{"formula": "O vacancy with 2 added F atoms near the amorphous Al2O3/amorphous InGaZnO4 interface", "case": "d_int = 1.5 Å (in a-InGaZnO4, from interface #1)", "xc": "HSE06 hybrid DFT", "remark": "one site in one model; a nearby site is lower; a lower state of another sort isn't counted; a lower structure may be missing; includes a wider rearrangement of the stack; not checked against measurements", "E_bind (>0 if bound) with respect to 2 separate F_i at 6.3 Å inside a-InGaZnO4, EF at the a-InGaZnO4 conduction-band minimum [eV]": 2.40}
{"formula": "YSi", "sg": "#63", "case": "vacancy-mediated Y self-diffusion jump, hop length 3.69 Å, hop vector (-0.5, -0.22, -0.5) in units of the lattice vectors a, b, c", "xc": "DFT (PBEsol)", "remark": "not checked against measurements", "saddle-point energy relative to the initial state [eV]": 2.15}
{"formula": "SnIrY", "sg": "#62", "case": "crystal structure from r2SCAN, cell edges b, a, c in order of increasing length", "xc": "LAK + Boltzmann transport with a constant relaxation time", "remark": "the same calculation in r2SCAN missed its lab check on Hall coefficients for a constant mean free path; a component's sign depends on the scattering that is assumed; so anisotropic that a polycrystal's value can lie far from the mean", "low-field ordinary Hall constant at 295 K for a field applied along the a direction (positive if hole-like) [×10⁻¹⁰ m³/C]": 7.92, "ordinary low-field Hall coefficient RH for B ∥ b at 295 K (negative for electrons) [×10⁻¹⁰ m³/C]": 2.91, "low-field ordinary RH (295 K, H ∥ c) [×10⁻¹⁰ m³/C]": 2.69, "direction-averaged ordinary low-field Hall coefficient RH at 295 K (negative for electrons) [×10⁻¹⁰ m³/C]": 4.51}
{"formula": "pristine molybdenum (110) substrate", "case": "C atom (bonded to 2 H and 2 C) of intact adsorbed Si(nPr)Cl3, coverage 0.89 × 10¹⁴ cm⁻²", "xc": "r2SCAN ΔSCF on r2SCAN+rVV10 geometries", "remark": "its lab check passed, but had no case like this; at best metastable, as a reacted form is lower", "C 1s core-electron binding energy (CEBE) from EF on a scale anchored to one measured line [eV]": 285.37}
{"formula": "reaction [Ru(NH3)3(H2O)3]³⁺ + NH3 ⇌ [Ru(NH3)4(H2O)2]³⁺ + H2O in aqueous solution", "xc": "r2SCAN-D4/SMD//B3LYP-D4 with 12 explicit outer waters", "remark": "the same calculation in ωB97M-V/SMD missed its lab check; the method's mean absolute error on like measurements is 1.9 log units", "log K for binding at 25 °C": 8.3}
{"formula": "amorphous Al2O3 with 7.2 OH per nm²", "case": "reaction [C5H7O2]* + Mo(PhEt)2 → [C5H7O2]Mo(PhEt)* + PhEt (Mo(PhEt)2 = bis(ethylbenzene)molybdenum) at a full inhibitor layer of acetylacetone (enol) (bound by Hacac + OH* → C5H7O2* + H2O; 3.6 per nm²), 1.11 nm² cell", "xc": "HSE06-D3(BJ)//r2SCAN+rVV10", "remark": "not checked against measurements; crowded by its periodic images; from a constrained structure, not a true saddle; one patch of a glass that a learned potential made; the slab has a lower form; the top may be a constrained point on the way into the layer; the true top may be higher", "Ea from the adsorbed state [eV]": 2.80}
{"formula": "a free-standing (10-10) film of 6 cation layers cut from wurtzite (P63mc) GaN", "case": "2×1 cell, with 5 H2O taken up on each face per 33 Å² cell", "xc": "PBEsol on r2SCAN+rVV10 geometries", "remark": "not checked against measurements; some molecules are loosely bound and turn easily; sensitive to the arrangement of H", "abs(E_vac(top face) − E_vac(bottom face)) [eV]": 0.02}
{"formula": "free pair of neutral neon and zinc atoms", "case": "pair energy minus the sum of the isolated-atom energies, lowest state found", "xc": "scalar-relativistic PBE0", "remark": "not checked against measurements", "interatomic potential at 0.15 Å [eV]": 10103.5, "interatomic potential at 0.2 Å [eV]": 5762.7, "interatomic potential at 0.25 Å [eV]": 3659.5, "interatomic potential at 0.3 Å [eV]": 2438.6, "interatomic potential at 0.35 Å [eV]": 1639.1, "interatomic potential at 0.4 Å [eV]": 1132.8}
{"formula": "180° polarization domain wall on the (100) plane of orthorhombic ZrO2 (space group No. 29, Pca2_1)", "case": "tetragonal pattern, in-register polar layers, -2% biaxial strain perpendicular to the polar axis", "xc": "HSE06 on r2SCAN+rVV10 geometries", "remark": "not checked against measurements", "theoretical electronic band gap (of a single domain, on the supercell's k-mesh) [eV]": 5.50, "theoretical electronic band gap (with the walls, on the supercell's k-mesh) [eV]": 5.45, "valence-band edge shift with respect to the single domain [eV]": 0.05, "conduction-band edge shift relative to a single domain [eV]": 0.01}
{"formula": "H transfer to the surface, SiHOC(CH3)(CHC(CH3)(O))* → SiOC(CH3)(CHC(CH3)(O))* + H*, on Rh(111)", "xc": "rev-vdW-DF2", "breaking Si-H bond distance at the TS [Å]": 1.96, "magnitude of the imaginary frequency at the transition state in the rigid-slab approximation [1/cm]": 280, "net Bader charge on the adsorbate in the activated complex [e]": 0.48, "E_ZPE(TS) − E_ZPE(IS) [eV]": -0.08}
{"formula": "transition state 2 of the aqueous Si(NH2)2F-NHSiH3 + H3PO4 reaction (Si-N cleavage, silicon nitride cluster model)", "case": "1 further explicit water, etchant at 1 mol/L, associative path; at this point: 2 H transfers", "xc": "ωB97M-V/SMD//B3LYP-D4", "Si-N WBO (bond to leaving group)": 0.81, "IAO-derived charge of the silicon center [e]": 1.83, "partial charge on the leaving nitrogen from intrinsic atomic orbital analysis [e]": -1.18}
{"formula": "potarite (HgPd)", "case": "r²SCAN geometry", "xc": "PBEsol + Boltzmann transport with a constant relaxation time", "remark": "the same calculation in r2SCAN missed its lab check on Hall coefficients for a constant mean free path", "low-field ordinary Hall constant at 295 K for a field applied along the a direction (positive if hole-like) [×10⁻¹⁰ m³/C]": -0.505, "low-field ordinary RH (295 K, H ∥ c) [×10⁻¹⁰ m³/C]": 0.978, "direction-averaged ordinary low-field Hall coefficient RH at 295 K (negative for electrons) [×10⁻¹⁰ m³/C]": -0.011}